First-principles data

Crystal & Functional & Shortest tantalum-tantalum bond from adsorbate to surface [angstrom] & Shortest Ta–Al bond length between adsorbate and surface [angstrom] & Shortest O–Al bond length between adsorbate and surface [angstrom] & d(Ta–O) in the adsorbate [angstrom] & d(C–O) in the adsorbate [angstrom] \\
\hline
Ta(CH3O)4 adsorbed on Al-terminated Al3Ta(110) & rev-vdW-DF2 & 2.64 & 2.95 & 1.94 & 2.06 & 1.43 \\